{"formula": "Cu6MgSi2", "sg": "P4/mmm", "case": "neutral Mg self-interstitial (Mg_i), 36-atom simulation cell", "xc": "rev-vdW-DF2", "density of states within about 0.4 eV of the Fermi level [states/eV per atom]": 0.275}
{"formula": "rutile magnesium fluoride", "sg": "P4_2/mnm", "xc": "LDA", "remark": "doubtful: it includes the strain energy of another functional's geometry", "formation energy [eV per atom]": -3.82, "measured": "formation enthalpy -1123.4 kJ/mol (298 K)"}
{"formula": "ordered In0.25Ga0.75", "sg": "P4mm", "case": "Cd at the In position (CdIn), site fraction 1/8", "xc": "MS0", "remark": "doubtful", "density of states within about 0.4 eV of the Fermi level [states/eV per atom]": 0.372}
{"formula": "(010)-oriented Al2GaB2N5 surface", "sg": "Imm2", "case": "14.3 Å thick layer", "xc": "sX-LDA", "ionization energy [eV]": 4.90}
{"formula": "BaAuO2", "sg": "P63/mmc", "xc": "PBEsol", "remark": "without LO-TO splitting", "highest zone-center phonon [cm⁻¹]": 692}
{"formula": "AuNi4Tm", "sg": "F-43m", "case": "Cd at the Au position (CdAu), site fraction 1/4", "xc": "HSE06", "remark": "doubtful: it includes the strain energy of another functional's geometry", "substitution energy [eV]": -4.09}
{"formula": "ordered Ba0.5Sr0.5Al2", "sg": "F-43m", "case": "Ca at the Sr position (CaSr), site fraction 1/4", "xc": "r2SCAN", "lattice constant a [Å]": 8.364, "mean distance from the doped site to its 16 nearest neighbours [Å]": 3.486, "change in volume per atom [%]": -1.110}
{"formula": "GaGe2Bi", "sg": "I-42d", "case": "As at the Ge position (AsGe), site fraction 1/16", "xc": "HSE06", "density of states within about 0.4 eV of the Fermi level [states/eV per atom]": 0.148}
{"formula": "Ti2Ag", "sg": "I4/mmm", "case": "W substituting for Ag, 1 in 9", "xc": "OFR2", "density of states within about 0.4 eV of the Fermi level [states/eV per atom]": 0.711}
{"formula": "Mg2Zn2S3Se", "sg": "Pm", "xc": "r2SCAN", "lattice constant a [Å]": 6.451, "lattice constant b [Å]": 3.961, "lattice constant c [Å]": 6.867}
{"formula": "AlCo2Ge", "sg": "Fm-3m", "case": "Ga at the Al position (GaAl), site fraction 1/8", "xc": "PBEsol", "density of states within about 0.4 eV of the Fermi level [states/eV per atom]": 0.507, "spin polarisation near the Fermi level [%]": 14.62, "net spin moment of the cell [μB]": 9.493, "largest spin moment on one atom [μB]": 0.633}
{"formula": "(11-20)-oriented ordered SrZnGe0.5Sn0.5 surface", "sg": "P-6m2", "case": "6.7 Å thick layer", "xc": "r2SCAN+rVV10", "work function [eV]": 3.84}
{"formula": "(010)-oriented Zn2SnMgO4 surface", "sg": "Cm", "case": "5.0 Å thick layer", "xc": "LDA", "ionization energy [eV]": 5.05}
{"formula": "(10-10)-oriented Zn3Mg6Sr2 surface", "sg": "P-62m", "case": "14.7 Å thick layer", "xc": "r2SCAN+D3(BJ)-ATM", "remark": "doubtful: it includes the strain energy of another functional's geometry", "surface energy [J/m²]": 0.77}
{"formula": "Hf5Si3", "sg": "P-31m", "xc": "HSE06", "density of states within about 0.4 eV of the Fermi level [states/eV per atom]": 0.354}
{"formula": "AuMg3N", "sg": "Pm-3m", "case": "Se at the N position (SeN), site fraction 1/8", "xc": "PBEsol", "remark": "doubtful", "substitution energy [eV]": 2.31}
{"formula": "Ba2SrSeO6", "sg": "Fm-3m", "xc": "r2SCAN", "volume [Å³ per atom]": 14.7}
{"formula": "ZnCu2SiS2Te2", "sg": "C2", "case": "Se at the Te position (SeTe), site fraction 1/8", "xc": "r2SCAN", "substitution energy [eV]": -0.54}
{"formula": "L12 TaRh3", "sg": "Pm-3m", "case": "(111) surface, 13.3 Å film", "xc": "optB88-vdW", "remark": "doubtful: it includes the strain energy of another functional's geometry", "surface energy [J/m²]": 2.65}
{"formula": "Co2Pt2Cu3", "sg": "C2/m", "case": "(001) surface, 11.9 Å film", "xc": "HISS", "computed band gap [eV]": 0.00}
{"formula": "CsRbHgTe", "sg": "F-43m", "case": "Se substituting for Te, 1 in 8", "xc": "DD-PBE0", "computed widest gap near the Fermi level [eV]": 2.699, "computed gap between filled and empty levels [eV]": 2.699}
{"formula": "Zr2HfCo6Si6", "sg": "Fmmm", "xc": "LDA", "remark": "doubtful: it includes the strain energy of another functional's geometry", "formation energy [eV per atom]": -0.90}
{"formula": "BiBa4Se2", "sg": "I4_1/amd", "case": "I at the Se position (ISe), site fraction 1/8", "xc": "r2SCAN", "lattice constant a [Å]": 10.74, "lattice constant c [Å]": 10.46, "mean distance from the doped site to its 6 nearest neighbours [Å]": 3.510, "change in volume per atom [%]": 1.256}
{"formula": "Sn5Ge5Si2", "sg": "P3m1", "case": "C at the Ge position (CGe) (site 1 of 5), site fraction 1/15", "xc": "r2SCAN", "lattice constant a [Å]": 4.188, "lattice constant c [Å]": 20.86, "mean distance from the doped site to its 4 nearest neighbours [Å]": 2.253, "change in volume per atom [%]": -3.144}
{"formula": "ordered CaNi2P0.5As1.5", "sg": "C222", "case": "Si at the As position (SiAs) (4-fold site), site fraction 1/9", "xc": "r2SCAN+SOC", "density of states within about 0.4 eV of the Fermi level [states/eV per atom]": 0.547}
{"formula": "ScMnPt2", "sg": "P4/mmm", "xc": "r2SCAN", "density of states within about 0.4 eV of the Fermi level [states/eV per atom]": 0.340, "spin polarisation near the Fermi level [%]": -58.88, "largest spin moment on one atom [μB]": 4.022}
{"formula": "(101)-oriented Ga4CuAg surface", "sg": "P4/mmm", "case": "3.4 Å thick layer", "xc": "r2SCAN", "computed band gap [eV]": 0.00}
{"formula": "Sc5GeSeS4", "sg": "C2/m", "xc": "HSE12s", "density of states within about 0.4 eV of the Fermi level [states/eV per atom]": 0.178, "energy of mixing from Sc5GeSe5 and Sc5GeS5 in the C2/m structure [meV/atom]": 0.565}
{"formula": "ordered BeZnTe0.5S1.5", "sg": "Cm", "xc": "BEEF-vdW", "remark": "doubtful", "hole mass (harmonic mean over directions) [m_e]": 0.394}
{"formula": "Zn2BeSTe2", "sg": "P6_3mc", "xc": "r2SCAN+rVV10+SOC", "hole mass (harmonic mean over directions) [m_e]": 0.278}
{"formula": "(110)-oriented MnTlCs2Cl6 surface", "sg": "Fm-3m", "case": "11.2 Å thick layer", "xc": "r2SCAN", "density of states within about 0.2 eV of the Fermi level [states/eV per atom]": 0.157, "spin polarisation near the Fermi level [%]": 100, "largest spin moment on one atom [μB]": 4.363}
{"formula": "Rh10Ag2Ir3Fe", "sg": "P4mm", "case": "middle one of the dopant pairs", "xc": "BEEF-vdW", "density of states within about 0.4 eV of the Fermi level [states/eV per atom]": 1.318, "spin polarisation near the Fermi level [%]": -4.78, "largest spin moment on one atom [μB]": 3.078}